Simulation summary

## MgHfSi₂O₇ (C2)
GGA-PBE results
me*: 0.62 mₑ

## lead mercury zinc sulfide Pb₂HgZnS₄ (Cm)
LDA results
me*: 0.20 mₑ

## Ba₂MgCl₄I₂ (I4/mmm), at 0.5 GPa
GGA-PBEsol results
me*: 0.62 mₑ

## zinc telluride ZnTe, +3.6% biaxial strain in the (001) plane, other dimensions held
r²SCAN results
me*: 0.10 mₑ
lab value: unstrained ZnTe (cubic, F-43m): electron mass = 0.122 m_e

## gallium lutetium oxide GaLuO₃ (Imm2)
r2SCAN+D3(BJ) results
me*: 0.34 mₑ

## Al3SbAs2 (P3m1)
LDA results
remark: doubtful
me*: 0.34 mₑ

## sodium tantalum niobium oxide Na₂TaNbO₆ (P4/m)
RPBE results
me*: 0.44 mₑ

## beryllium aluminum oxide BeAl₂O₄ (Pnma), +1.12% shear strain between [001] and [100]
GGA-PBE results
me*: 0.42 mₑ

## zinc tin oxide ZnSnO₂ (P4mm), at 3 GPa
PBE+D2 results
me*: 0.47 mₑ

## Si5GeP8 (Cc)
GGA-PBEsol results
me*: 0.41 mₑ

## SnGeSi₄N₈ (Pm), +0.8% biaxial strain in the (001) plane
GGA-PBE results
me*: 0.40 mₑ

## rock-salt MgS (Fm-3m), +2% biaxial strain in the (001) plane, other dimensions held
GGA-PBEsol results
me*: 0.35 mₑ

## cesium thallium chloride CsTlCl₃ (Fm3̄m), -3% biaxial strain in the (001) plane, other dimensions held
GGA-PBEsol results
remark: doubtful: the gap is so narrow that the bands may be inverted
me*: 0.20 mₑ

## strontium zirconium hafnium oxide Sr₂ZrHfO₆ (P4/mmm), on the lattice of Sr2ZrTiO6
GGA-PBE results
me*: 0.49 mₑ

## ordered Ge₀.₂₅Si₀.₇₅O₂ (Pmmm), +0.8% biaxial strain in the (001) plane
GGA-PBEsol results
me*: 0.40 mₑ

## WMoS₂Se₂ (Pm)
LDA results
remark: doubtful
me*: 0.52 mₑ

## GaAl2BN4 (Cm)
LDA results
me*: 0.35 mₑ

## SiO₂ (Pna2₁)
vdW-DF2 results
me*: 0.55 mₑ
lab value: SiO2 (amorphous): electron mass = 0.5 m_e (film, tunnelling effective mass, thermally grown thin oxide, Fowler-Nordheim tunnelling)

## yttrium indium gallium oxide YIn₂GaO₆ (R3)
GGA-PBEsol results
me*: 0.25 mₑ

## TiSiC₂ (P3m1), +2% biaxial strain in the (0001) plane, other dimensions held
LDA results
me*: 0.85 mₑ

## ordered MoSe₀.₇₅Te₁.₂₅ (Pm)
GLLB-SC results
remark: doubtful
me*: 0.53 mₑ

## sodium tin oxide Na₄SnO₃ (Cc), -0.8% biaxial strain in the (100) plane
r²SCAN results
me*: 1.38 mₑ

## ordered Si₂.₅Ge₀.₅N₄ (Pm), +1.5% biaxial strain in the (001) plane
GFN1-xTB (tight binding) results
me*: 0.96 mₑ

## tantalum niobium oxide TaNbO₅ (Pm), +1% biaxial strain in the (001) plane
GGA-PBEsol results
remark: doubtful
me*: 0.43 mₑ

## SnSi₂S₆ (C2)
PW91 results
me*: 0.49 mₑ

## PbSb₂O₆ (P3̄1m), +1.6% biaxial strain in the (10-10) plane
r²SCAN results
me*: 0.40 mₑ

## double perovskite Cs₂AgAsBr₆
GGA-PBEsol results
me*: 0.25 mₑ

## ordered Sn₀.₅Si₀.₅O₂ (C2), +2% biaxial strain in the (010) plane
LDA results
me*: 0.61 mₑ

## W₂Mo₂SSe₇ (P3m1), -2.4% biaxial strain in the (0001) plane
r²SCAN results
me*: 0.52 mₑ

## GaB₂As₃ (Imm2)
r²SCAN results
remark: doubtful
me*: 0.28 mₑ

## pyrochlore In₂Ge₂O₇, +3.6% biaxial strain in the (001) plane
GGA-PBEsol results
me*: 0.15 mₑ

## SnSiGe₂O₈ (P2/m), +3.38% shear strain between [001] and [010]
GGA-PBE results
me*: 0.24 mₑ